DFT results

Task: estimate the r2SCAN+rVV10 with HSE06 band edges result for 1L SnO supported on Tl (0001) (remark: this method failed a lab check: a barrier's change between two contacts, against spectra).
Answer: Schottky barrier Φn 1.41 eV and Schottky barrier Φp 2.57 eV

Task: estimate the r2SCAN result for Ca₂Hf₃O₈ (C2/m).
Answer: r²SCAN adhesion energy per unit area on platinum (111) 0.29 J/m2, γ_int with Pt(111) (r2SCAN) 2.24 J/m2 and r2SCAN wetting ratio with Pt(111) 0.09

Q: What does r2SCAN+rVV10 with HSE06 band edges give for the cubic CdF₂ (111)/hexagonal InGaO₃ (0001) heterointerface?
A: The VBO (film − the substrate) is -2.53 eV and the CBO (film − the substrate) is -0.599 eV.

Q: What does r2SCAN+rVV10 give for the cubic TiN (100)/cubic Rb₂Te (111) interface?
A: The minimum atom–atom distance between film and substrate is 3.04 Å and the interfacial dipole energy is 1.52 eV.

Q: What does r2SCAN+rVV10 with HSE06 band edges give for F-43m ZnS(110) on P-4m2 HgCdTe2(100) [zincblende (110)]?
A: The VBO (film − the substrate) is -1.26 eV and the CBO (film − the substrate) is 1.71 eV.

Task: estimate the r2SCAN+rVV10 with HSE06 band edges result for the orthorhombic Mo₂C (010)/hexagonal AlN (101̄0) interface (remark: this method failed a lab check: a barrier's change between two metals on one substrate).
Answer: Schottky barrier Φn 2.45 eV and Schottky barrier Φp 3.19 eV

Q: What does r2SCAN+rVV10 give for Ba₂LaN₂Br (P3̄m1)?
A: The bulk modulus K is 65 GPa.

Task: estimate the r2SCAN+rVV10 result for the cubic SiGe (110)/orthorhombic Bi₂SiO₅ (110) interface.
Answer: ideal work of separation (W_sep) 2.05 J/m2, minimum atom–atom distance between film and substrate 1.65 Å and interfacial dipole energy 1.77 eV

Task: estimate the r2SCAN+rVV10 with HSE06 band edges result for Fm-3m Xe(111) on P63/mmc BN(0001).
Answer: VBO (film − the substrate) -1.32 eV and CBO (film − the substrate) 0.134 eV

Q: What does r2SCAN+rVV10 give for the cubic CdS (110)/tetragonal GeO₂ (110) interface?
A: The ideal work of separation (W_sep) is 0.406 J/m2, the minimum atom–atom distance between film and substrate is 2.35 Å and the interfacial dipole energy is -0.410 eV.

Task: estimate the r2SCAN result for Y₂Pa₃C₇ (I4/mmm).
Answer: ρ 8.66 g/cc, signed distance to the hull of all other phases (positive above) 57 meV per atom, cohesive energy of the solid 7.16 eV/atom and density of states at the Fermi energy 0.52 per eV per atom

Q: What does r2SCAN give for rhombohedral BaTiO₃?
A: The net magnetic moment μ is 0.00 Bohr magnetons per atom.

Task: estimate the r2SCAN+rVV10 with HSE06 band edges result for the cubic VN (100)/cubic MgO (100) interface (remark: this method failed a lab check: a barrier's change between two metals on one substrate).
Answer: Schottky barrier Φn 2.48 eV and Schottky barrier Φp 4.22 eV

Task: estimate the r2SCAN+rVV10 result for R-3m PdCoO2(01-15) on Cmcm YGe3(010).
Answer: ideal work of separation (W_sep) 3.32 J/m2, minimum atom–atom distance between film and substrate 2.16 Å and contact potential difference Φ(film) − Φ(substrate) 1.45 eV

Q: What does r2SCAN+rVV10 give for the tetragonal CoPt (001)/rhombohedral Ca₂AsI (101̄1) interface (remark: this method failed a lab check: work of separation)?
A: The ideal work of separation (W_sep) is 1.25 J/m2.

Task: estimate the r2SCAN+rVV10 result for the rhombohedral CdCl₂ (0001)/cubic Ge (100) interface, coincidence cell 2.
Answer: ideal work of separation (W_sep) 0.187 J/m2, minimum atom–atom distance between film and substrate 3.38 Å and interfacial dipole energy -0.312 eV